Simulation summary

Calculations on TiNb₅Sb₂ in P4̄m2 with r2SCAN yield a volume of 18.3 Å³/atom.
Calculations on MgTi₃Se₆ in P2₁/m with r²SCAN+rVV10 yield a volume of 21.3 Å³/atom.
Calculations on Zr₆RuN₄ in Cmcm with r2SCAN yield a volume of 14.2 Å³/atom.
Calculations on Ti₄SiC₂As in P6̄m2 with r2SCAN yield a volume of 13.1 Å³/atom.
Calculations on La2CoNi3P4 in P-4m2 with r2SCAN yield a volume of 15.4 Å³/atom.
Calculations on ordered NiGe₀.₅Si₀.₅ in Pmc2₁ with r2SCAN yield a volume of 12.6 Å³/atom.
Calculations on KCaMnCl6 in C2/c with r²SCAN+U+rVV10 yield a volume of 28.1 Å³/atom.
With r2SCAN, we obtain for SrAg2SiSeS3 in P1 a volume of 22.8 Å³/atom.
With r²SCAN+rVV10, we obtain for Sr₂GaBiAs in P2₁/m a volume of 31.9 Å³/atom.
With r²SCAN+rVV10, we obtain for Ba3ScUS6 in R-3c a volume of 26.7 Å³/atom.
With r²SCAN+rVV10, we obtain for TiTa₂Te₄Se₂ in P3m1 a volume of 26.6 Å³/atom.
With r²SCAN+U, we obtain for MnTi₂SbO₈ in Cmmm a volume of 10.8 Å³/atom.
Calculations on Ti₃RuTe₆ in R3̄ with r2SCAN yield a volume of 24.4 Å³/atom.
Calculations on C₃₀H₁₈CuN₂O₈Re₂S₁₀ in P1̄ with r²SCAN+rVV10 yield a volume of 12.3 Å³/atom.
Calculations on Ca8Sn2Ge in C2/m with r2SCAN yield a volume of 32.5 Å³/atom.
With r2SCAN, we obtain for Zr₂V₂Rh in I4/mmm a volume of 17.3 Å³/atom.